Computed values

Pt8Ge (space group I4/mmm), (100) surface, 4.1 Å film
functional: r2SCAN+SOC
density of electronic states g(E) within roughly 0.2 eV on either side of the Fermi level: 1.506 states/eV per atom

Al₃N₂P (space group Cm), neutral vacant Al site (site 2 of 6), 36 atoms per supercell
functional: r2SCAN
average outward displacement of the defect's nearest neighbors: 0.183 Å
displacement d_max of the most displaced host atom: 0.380 Å

Ba₆SSe₃Te₂ (space group C2/m), neutral interstitial Ba, 36-atom supercell, elemental reference states
functional: r2SCAN+D3(BJ)
remark: doubtful: it includes the strain energy of another functional's geometry
defect formation enthalpy ΔHf: 2.32 eV

Ta₃Pd (space group Pm3̄n), neutral C interstitial, 32-atom host supercell, Pd-rich regime
functional: r2SCAN+SOC
remark: doubtful: it includes the strain energy of another functional's geometry
defect formation enthalpy ΔHf: 1.32 eV

RuIrO₄ (space group Cmmm)
functional: r2SCAN
unit cell dimension a: 6.335 Å
cell length b: 6.340 Å
cell parameter along the c axis: 3.137 Å

OII-hafnium dioxide(010) slab, t_film = 6.6 Å
functional: HSE06
mean NN distance: 2.084 Å
slab thickness d between the centres of the outermost atoms: 7.161 Å
minimum atomic pair distance r_min: 2.084 Å

Cu2ZnSnS4 (space group I-42m), O substituting for S, 1 in 16
functional: r2SCAN+rVV10
energy of substitution: -0.43 eV

Ni₃Fe(0001) slab (space group P6₃/mmc), t_film = 8.0 Å
functional: r2SCAN+rVV10
surface formation energy: 2.54 J/m2

Fe₃SnGe, film with its surfaces parallel to the (101̄1) planes, thickness t ≈ 8 Å (ordered-cell indices)
functional: BLYP
density of electronic states g(E) within roughly 0.2 eV on either side of the Fermi level: 0.768 states/eV per atom
degree of spin polarisation around EF: -10.91 %
maximum spin magnetic moment on a single atom: 2.234 μ_B

La₄Zn₃Ga (space group R3̄m)
functional: LDA
density of electronic states g(E) within roughly 0.4 eV on either side of the Fermi level: 0.901 states/eV per atom

Pd₂Ni₁₂Ge₇ (space group P6̄)
functional: optB86b-vdW
density of electronic states g(E) within roughly 0.4 eV on either side of the Fermi level: 0.439 states/eV per atom

At₂Br (space group C2), two-dimensional crystal, 1-layer
functional: rVV10
theoretical energy gap: 0.83 eV

MgCd₃Hf₄Bi₄ (space group Amm2)
functional: r2SCAN
mass density: 10.73 g cm⁻³
mean NN distance: 3.058 Å
cell parameter along the c axis: 14.82 Å
mean interatomic distance between magnesium and its 9 nearest neighbouring atoms: 3.138 Å
mean interatomic distance between cadmium and its 9 nearest neighbouring atoms: 3.116 Å

platinum (Pt) (space group I4/mmm)
functional: r2SCAN
theoretical energy gap: 0.00 eV
experiment: Pt (phase not stated): band gap 0 eV (a metal, no gap)

RuIrCuAl(110) slab (space group P4mm), t_film = 8.1 Å
functional: PBEsol
density of electronic states g(E) within roughly 0.2 eV on either side of the Fermi level: 0.829 states/eV per atom

C38-type manganese aluminum germanide, substitutional Fe on the Ge site, 1 of 8 replaced
functional: HSE06
density of electronic states g(E) within roughly 0.4 eV on either side of the Fermi level: 0.276 states/eV per atom
degree of spin polarisation around EF: -13.76 %
net spin magnetic moment per cell: 27.55 μ_B
maximum spin magnetic moment on a single atom: 3.507 μ_B

In₃Ga₃As₂Sb₄ (space group C222)
functional: HSE12s
V/N: 23.7 A^3/atom

SrLaAgSSe₂ (space group Cmcm), substitutional As on the Se site, 1 of 12 replaced
functional: EV93
remark: doubtful
net spin magnetic moment per cell: 0.333 μ_B
maximum spin magnetic moment on a single atom: 0.094 μ_B

Ga₆PNAs₃Sb (space group Pm)
functional: PBEsol
theoretical energy gap: 0.00 eV

HgZn₅S₃Te₃ (space group P3m1), neutral Zn-on-Te antisite (site 2 of 3), 36 atoms per supercell
functional: r2SCAN
average outward displacement of the defect's nearest neighbors: -0.121 Å
displacement d_max of the most displaced host atom: 0.195 Å

PtSSe (space group Cm), sheet, 1 layer
functional: rVV10
theoretical lowest direct bandgap: 1.363 eV

Mo₂CSi(112̄0) slab (space group P6̄m2), t_film = 7.4 Å
functional: HISS
theoretical energy gap: 0.00 eV

Ga3Al2P3Sb2 (space group R3m), Se substituting for Sb (next to 4 Ga), 1 in 8
functional: optB88-vdW
remark: doubtful: it includes the strain energy of another functional's geometry
energy of substitution: -0.42 eV

chromium gallium carbide (Cr₂GaC) (space group R3̄m)
functional: r2SCAN
remark: doubtful: it includes the strain energy of another functional's geometry
E_form: 0.01 eV atom⁻¹

KRhSe₂ (space group P3̄m1)
functional: optB88-vdW
hole effective mass mh* harmonically averaged over directions: 1.373 m_e

Zn₅S₂SeTe₂(112̄0) slab (space group R3m), t_film = 6.0 Å
functional: PET-OMAD-S+D3(BJ) (machine-learned potential)
surface formation energy: 0.58 J/m2

Heusler MnCo2Si (space group Fm-3m)
functional: r2SCAN
net spin magnetic moment per cell: 40 μ_B
maximum spin magnetic moment on a single atom: 3.150 μ_B
experiment: ordered moment 3.6 μB (L21, for Mn)

RuFeIr3 (space group C2/m), (001) surface, 10.2 Å film
functional: PBEsol
E_vac − EF: 5.32 eV

NbRu₃Ge₂(110) slab (space group P4/mmm), t_film = 8.5 Å
functional: r2SCAN
E_vac − EF: 4.47 eV

PdNiCu₄, film with its surfaces parallel to the (110) planes, ~9 Å thick, outermost Cu replaced by Au
functional: PBEsol
mean NN distance: 2.458 Å
vertical distance between the top and bottom atoms: 8.150 Å
separation between a replacement atom and the closest atom in the rest of the thin film: 2.418 Å

SrTeO4 (space group P2/c), (010) surface, 12.1 Å film
functional: HISS
ionization potential (IP): 7.32 eV

HfTiMoNi (space group P4mm)
functional: PET-OMat-S (machine-learned potential)
lowest ω_opt(Γ) (< 0 if imaginary): 95.28 cm⁻¹